Calculated properties

[DFT-PBEsol] WMo2N3 (space group C2/m), +2.4% uniaxial strain along [001]: DOS within ~0.4 eV of EF = 0.478 states/eV per atom, E_strained − E_unstrained = 11.78 meV atom⁻¹, uniaxial stress (tension positive) = 15.94 GPa
[DFT (r2SCAN)] NbO2 (space group I4/mmm, No. 139): DOS within ~0.4 eV of EF = 0.477 states/eV per atom